First-principles data

PtAl2 (space group Fm-3m) (fluorite-type structure, in shear on (111) along [11-2], other stresses relaxed) was studied in DFT (r2SCAN) (remark: not checked against measurements; in r2SCAN an instability sets in before the peak), where its shear strain (engineering) at peak stress equals 33 %.
BeCu (space group Pm-3m) (in shear on (112) along [-1-11], other stresses relaxed) was studied in DFT (r2SCAN) (remark: not checked against measurements; the structure may change to another form before the highest stress), where its shear strain (engineering) at peak stress equals 29.2 %.
Within DFT-PBEsol, NTa (space group P-62m) (ε-phase structure, in shear on (11-20) along [0001], other stresses relaxed) (remark: not checked against measurements) is found to have a shear strain (engineering) at peak stress of 17.5 %.
BeTe (space group F-43m) (in shear on (111) along [1-10], other stresses relaxed) was studied in RPBE (remark: not checked against measurements), where its shear strain (engineering) at peak stress equals 36.8 %.
Within RPBE, Ag (space group Fm-3m) (in shear on (110) along [001], other stresses relaxed) (remark: not checked against measurements; in r2SCAN an instability sets in before the peak) is found to have a shear strain (engineering) at peak stress of 24.5 %.
Within DFT-PBEsol, BaO3Ti (space group P4mm) (tetragonal perovskite structure, in shear on (010) along [101], other stresses relaxed) (remark: not checked against measurements; in r2SCAN the structure is unstable, or nearly so, even before it's strained; the structure may change to another form before the highest stress; the functionals may not fail in the same way; earlier instabilities weren't tested) is found to have a shear strain (engineering) at peak stress of 15.8 %.
Within DFT (r2SCAN), Ti2AlC (space group P63/mmc) (MAX-phase structure, in shear on (0001) along [2-1-10], other stresses relaxed) (remark: not checked against measurements) is found to have a shear strain (engineering) at peak stress of 14 %.
Within RPBE, Pd2Si (space group P-62m) (Fe2P-type structure, in shear on (11-20) along [0001], other stresses relaxed) (remark: not checked against measurements) is found to have a shear strain (engineering) at peak stress of 16.6 %.
Within DFT-PBEsol, BP (space group F-43m) (in shear on (111) along [-1-12], other stresses relaxed) (remark: not checked against measurements) is found to have a shear strain (engineering) at peak stress of 25.6 %.
Within RPBE, BaF2 (space group Fm-3m) (fluorite-type structure, in shear on (001) along [100], other stresses relaxed) (remark: not checked against measurements; in r2SCAN an instability sets in before the peak) is found to have a shear strain (engineering) at peak stress of 38.5 %.
Si3W5 (space group I4/mcm) (W5Si3-type structure, in shear on (110) along [1-11], other stresses relaxed) was studied in DFT (r2SCAN) (remark: not checked against measurements), where its shear strain (engineering) at peak stress equals 22.8 %.